First-principles data

InGaZnO4 in the amorphous phase, O atom (bonded to 2 In, 1 Ga and 1 Zn; to 1 In, 1 Ga and 1 Zn without the defect; 3.55 Å from the defect) at an O vacancy (charge +2; the missing O was bonded to 1 Ga and 2 Zn; nearest metals Zn at 2.0 Å, Zn at 2.0 Å, Ga at 2.6 Å, Ga at 2.9 Å and In at 3.7 Å) by LAK on r2SCAN geometries (remark: such values missed their lab check; a learned potential made the glass; includes a lasting rearrangement of the glass) → nuclear quadrupole coupling constant C_Q of ¹⁷O -1.85 MHz